Computed values

r2SCAN+SOC gives a neutral Rh vacancy in hexagonal Rh₃V (space group P6₃/mmc) (24-atom cell) a density of states within about 0.4 eV of the Fermi energy of 0.815 states/eV per atom.
r2SCAN+SOC gives orthorhombic Ti₂ZrHfSi₈ (space group Pmm2) a density of states within about 0.4 eV of the Fermi energy of 0.255 states/eV per atom.
HSE06 predicts that hexagonal TiNi₆Si₄ (space group P6̄m2) has a theoretical band gap of 0.00 eV.
PBEsol gives the (0 0 1) face of tetragonal Cu₅Pt₄ (space group I4/mmm) (3.8 Å film) a γ_surf of 2.13 J m⁻².
r²SCAN predicts that a neutral O vacancy (next to 1 Mo and 1 V) in tetragonal Mo₂NbVO₁₀ (space group P4mm) (28-atom cell, from the pure elements) has an E_f of 2.94 eV.
PBEsol predicts that the (0 0 1) face of orthorhombic AlNi₄ (space group Imma) (5.9 Å film) has a γ_surf of 2.43 J m⁻².
HSE06 predicts that the (1 0 0) face of monoclinic Al₂Pd₈Sb (space group C2/m) (13.2 Å film) has a work function Φ of 4.47 eV.
r²SCAN predicts that a Cu substitutional on Ti in ilmenite-type magnesium titanium trioxide (1 in 14) has a unit-cell parameter a of 5.049 Å, a c-axis lattice parameter of 13.87 Å, an average bond length at the dopant site (6 nearest neighbors) of 1.961 Å and an atomic volume change ΔΩ/Ω0 of -0.270 %.
rVV10 gives the (1 0 0) face of tetragonal PtSrGe₃ (space group I4mm) (4.5 Å film) (remark: doubtful) a density of states within about 0.2 eV of the Fermi energy of 0.688 states/eV per atom.
r²SCAN predicts that the (111) surface of Sc2Ni6B (space group Fm-3m) (13.0 Å film) has an average nearest-neighbour interatomic distance of 2.102 Å, a vertical distance between the film's topmost and bottommost nuclei of 11.10 Å and a shortest interatomic distance of 1.931 Å.
r²SCAN predicts that LN-type zinc tin trioxide has a modulus of rigidity (Hill average) of 84.24 GPa, an E_Hill of 220.9 GPa, a second-order elastic constant C11 of 335.2 GPa, a second-order elastic constant C12 of 156.7 GPa, a second-order elastic constant C13 of 128.3 GPa and a second-order elastic constant C33 of 272.3 GPa.
HISS predicts that Mn substituting for Cu (site 2 of 2) in Y2Cu2Te (space group P-6m2) (12.5% Mn) (remark: doubtful) has a M_tot per cell of 6.077 Bohr magnetons.